Calculated properties

When monoclinic P3 Sb1 Ti1 in Pm is calculated with vdW-DF-cx (remark: doubtful: it includes the strain energy of another functional's geometry), the mixing energy relative to TiP4 and TiSb4 in the Cmmm structure is 62.15 meV per atom.